Calculated properties

r2SCAN run on Fe4InSb12 in Im-3, cubic, 121Sb Mössbauer spectrum finished: Sb IS vs. InSb = -0.86 mm/s, quadrupole coupling eQV_zz at the Sb site = 8.24 mm/s, V_zz(Sb) = -18.8 ×10²¹ V/m², asymmetry parameter of the electric field gradient at Sb = 0.62
r2SCAN run on Sr2LaSbO6 in R-3, rhombohedral, 121Sb Mössbauer spectrum finished: Sb IS vs. InSb = 8.10 mm/s, quadrupole coupling eQV_zz at the Sb site = 0.28 mm/s, V_zz(Sb) = -0.63 ×10²¹ V/m², asymmetry parameter of the electric field gradient at Sb = 0.00
r²SCAN+rVV10 run on Na3BaSr2BiSb2 in Amm2, orthorhombic, 121Sb Mössbauer spectrum finished: Sb IS vs. InSb = 1.39 mm/s, quadrupole coupling eQV_zz at the Sb site = -1.06 mm/s, V_zz(Sb) = 2.42 ×10²¹ V/m², asymmetry parameter of the electric field gradient at Sb = 0.41
r²SCAN+rVV10 run on Sr4SbAt5 in C2/m, monoclinic, 121Sb Mössbauer spectrum finished: Sb IS vs. InSb = 1.57 mm/s, quadrupole coupling eQV_zz at the Sb site = -0.70 mm/s, V_zz(Sb) = 1.59 ×10²¹ V/m², asymmetry parameter of the electric field gradient at Sb = 0.69
r²SCAN+rVV10 run on InSbO3 in R-3, rhombohedral, 121Sb Mössbauer spectrum finished: Sb IS vs. InSb = -2.49 mm/s, quadrupole coupling eQV_zz at the Sb site = 14.07 mm/s, V_zz(Sb) = -32.1 ×10²¹ V/m², asymmetry parameter of the electric field gradient at Sb = 0.00
r2SCAN run on Sr2Pt6BSb in R-3m, rhombohedral, 121Sb Mössbauer spectrum finished: Sb IS vs. InSb = 3.03 mm/s, quadrupole coupling eQV_zz at the Sb site = 4.37 mm/s, V_zz(Sb) = -9.98 ×10²¹ V/m², asymmetry parameter of the electric field gradient at Sb = 0.00
r²SCAN+rVV10 run on La4SbSeS2 in P2/m, monoclinic, 121Sb Mössbauer spectrum finished: Sb IS vs. InSb = 1.18 mm/s, quadrupole coupling eQV_zz at the Sb site = -0.19 mm/s, V_zz(Sb) = 0.44 ×10²¹ V/m², asymmetry parameter of the electric field gradient at Sb = 0.50
r2SCAN run on Cr2Pt9Sb in P4/mmm, tetragonal, 121Sb Mössbauer spectrum finished: Sb IS vs. InSb = 0.68 mm/s, quadrupole coupling eQV_zz at the Sb site = -1.44 mm/s, V_zz(Sb) = 3.29 ×10²¹ V/m², asymmetry parameter of the electric field gradient at Sb = 0.00
r2SCAN run on LaNiRhSbP in P4/nmm, tetragonal, 121Sb Mössbauer spectrum finished: Sb IS vs. InSb = -0.07 mm/s, quadrupole coupling eQV_zz at the Sb site = 9.85 mm/s, V_zz(Sb) = -22.5 ×10²¹ V/m², asymmetry parameter of the electric field gradient at Sb = 0.00
r2SCAN run on Ti4Sb2N in Pbam, 121Sb Mössbauer spectrum finished: Sb IS vs. InSb = 1.39 mm/s, quadrupole coupling eQV_zz at the Sb site = 5.05 mm/s, V_zz(Sb) = -11.5 ×10²¹ V/m², asymmetry parameter of the electric field gradient at Sb = 0.83
r2SCAN run on MgSbF6 in R-3, 121Sb Mössbauer spectrum finished: Sb IS vs. InSb = -2.72 mm/s, quadrupole coupling eQV_zz at the Sb site = 0.45 mm/s, V_zz(Sb) = -1.03 ×10²¹ V/m², asymmetry parameter of the electric field gradient at Sb = 0.02
r2SCAN run on Y4RuSb in C2/c, monoclinic, 121Sb Mössbauer spectrum finished: Sb IS vs. InSb = 1.39 mm/s, quadrupole coupling eQV_zz at the Sb site = -4.57 mm/s, V_zz(Sb) = 10.4 ×10²¹ V/m², asymmetry parameter of the electric field gradient at Sb = 0.16
r2SCAN run on Sr2CrSbO6 in P21/c, monoclinic, 121Sb Mössbauer spectrum finished: Sb IS vs. InSb = 8.82 mm/s, quadrupole coupling eQV_zz at the Sb site = -0.30 mm/s
r²SCAN+rVV10 run on CsRbNaSb in P-3m1, trigonal, 121Sb Mössbauer spectrum finished: Sb IS vs. InSb = 0.95 mm/s, quadrupole coupling eQV_zz at the Sb site = 0.79 mm/s, V_zz(Sb) = -1.79 ×10²¹ V/m², asymmetry parameter of the electric field gradient at Sb = 0.00
r²SCAN+rVV10 run on Ba2SnSbS5 in Cmc21, orthorhombic, 121Sb Mössbauer spectrum finished: Sb IS vs. InSb = -7.10 mm/s, quadrupole coupling eQV_zz at the Sb site = 7.62 mm/s, V_zz(Sb) = 17.4 ×10²¹ V/m², asymmetry parameter of the electric field gradient at Sb = 0.98
r²SCAN+rVV10 run on SrBi2Sb in P4/mmm, 121Sb Mössbauer spectrum finished: Sb IS vs. InSb = -2.58 mm/s, quadrupole coupling eQV_zz at the Sb site = -12.57 mm/s, V_zz(Sb) = 28.7 ×10²¹ V/m², asymmetry parameter of the electric field gradient at Sb = 0.00
r²SCAN+rVV10 run on Cs3SbS4·H2O in P21/c, 121Sb Mössbauer spectrum finished: Sb IS vs. InSb = 3.01 mm/s, quadrupole coupling eQV_zz at the Sb site = -0.50 mm/s, V_zz(Sb) = 1.14 ×10²¹ V/m², asymmetry parameter of the electric field gradient at Sb = 0.89
r²SCAN+rVV10 run on CaZn2BiSb in P3m1, trigonal, 121Sb Mössbauer spectrum finished: Sb IS vs. InSb = 1.31 mm/s, quadrupole coupling eQV_zz at the Sb site = 2.10 mm/s, V_zz(Sb) = -4.80 ×10²¹ V/m², asymmetry parameter of the electric field gradient at Sb = 0.00
r2SCAN run on Ni4CuSb in C2/m, monoclinic, 121Sb Mössbauer spectrum finished: Sb IS vs. InSb = 3.16 mm/s, quadrupole coupling eQV_zz at the Sb site = -3.23 mm/s, V_zz(Sb) = 7.36 ×10²¹ V/m², asymmetry parameter of the electric field gradient at Sb = 0.45
r2SCAN run on AgZnSb in C2/m, monoclinic, 121Sb Mössbauer spectrum finished: Sb IS vs. InSb = 0.09 mm/s, quadrupole coupling eQV_zz at the Sb site = 4.53 mm/s, V_zz(Sb) = -10.3 ×10²¹ V/m², asymmetry parameter of the electric field gradient at Sb = 0.12
r2SCAN run on RuRhZnSb in F-43m, cubic, 121Sb Mössbauer spectrum finished: Sb IS vs. InSb = 2.74 mm/s, quadrupole coupling eQV_zz at the Sb site = 0.00 mm/s
r²SCAN+rVV10 run on Ba2SbTe5 in I4mm, tetragonal, 121Sb Mössbauer spectrum finished: Sb IS vs. InSb = -3.42 mm/s, quadrupole coupling eQV_zz at the Sb site = -6.71 mm/s, V_zz(Sb) = 15.3 ×10²¹ V/m², asymmetry parameter of the electric field gradient at Sb = 0.00
r2SCAN run on PtAgSb in F-43m, cubic, 121Sb Mössbauer spectrum finished: Sb IS vs. InSb = -0.12 mm/s, quadrupole coupling eQV_zz at the Sb site = 0.00 mm/s
r²SCAN+rVV10 run on ScZrSb2 in R-3m, rhombohedral, 121Sb Mössbauer spectrum finished: Sb IS vs. InSb = 1.51 mm/s, quadrupole coupling eQV_zz at the Sb site = 0.24 mm/s, V_zz(Sb) = -0.55 ×10²¹ V/m², asymmetry parameter of the electric field gradient at Sb = 0.00
r²SCAN+rVV10 run on RbSbSeS in P-1, triclinic, 121Sb Mössbauer spectrum finished: Sb IS vs. InSb = -4.01 mm/s, quadrupole coupling eQV_zz at the Sb site = 10.46 mm/s, V_zz(Sb) = -23.9 ×10²¹ V/m², asymmetry parameter of the electric field gradient at Sb = 0.73
r2SCAN run on trirutile manganese antimonate, 121Sb Mössbauer spectrum finished: Sb IS vs. InSb = 7.72 mm/s, quadrupole coupling eQV_zz at the Sb site = 1.63 mm/s, V_zz(Sb) = -3.72 ×10²¹ V/m², asymmetry parameter of the electric field gradient at Sb = 0.24
r²SCAN+rVV10 run on Y5SbTe5 in C2/m, monoclinic, 121Sb Mössbauer spectrum finished: Sb IS vs. InSb = 1.71 mm/s, quadrupole coupling eQV_zz at the Sb site = -1.43 mm/s, V_zz(Sb) = 3.27 ×10²¹ V/m², asymmetry parameter of the electric field gradient at Sb = 0.12
r2SCAN run on YRh2Sb in P21/m, monoclinic, 121Sb Mössbauer spectrum finished: Sb IS vs. InSb = 2.48 mm/s, quadrupole coupling eQV_zz at the Sb site = -4.10 mm/s, V_zz(Sb) = 9.34 ×10²¹ V/m², asymmetry parameter of the electric field gradient at Sb = 0.02
r²SCAN+rVV10 run on Pu2SbTe in P4/mmm, tetragonal, 121Sb Mössbauer spectrum finished: Sb IS vs. InSb = 1.27 mm/s, quadrupole coupling eQV_zz at the Sb site = -0.53 mm/s, V_zz(Sb) = 1.21 ×10²¹ V/m², asymmetry parameter of the electric field gradient at Sb = 0.00
r²SCAN+rVV10 run on Ag5SbTe6 in C2/m, monoclinic, 121Sb Mössbauer spectrum finished: Sb IS vs. InSb = -3.94 mm/s, quadrupole coupling eQV_zz at the Sb site = -0.77 mm/s, V_zz(Sb) = 1.75 ×10²¹ V/m², asymmetry parameter of the electric field gradient at Sb = 0.67
r2SCAN run on Sr2Pd5Sb2 in P4/mmm, tetragonal, 121Sb Mössbauer spectrum finished: Sb IS vs. InSb = 1.52 mm/s, quadrupole coupling eQV_zz at the Sb site = -8.36 mm/s, V_zz(Sb) = 19.1 ×10²¹ V/m², asymmetry parameter of the electric field gradient at Sb = 0.00
r2SCAN run on Fe3V2Sb(PO4)6 in R3, rhombohedral, 121Sb Mössbauer spectrum finished: Sb IS vs. InSb = 9.29 mm/s, quadrupole coupling eQV_zz at the Sb site = 0.02 mm/s, V_zz(Sb) = -0.055 ×10²¹ V/m², asymmetry parameter of the electric field gradient at Sb = 0.00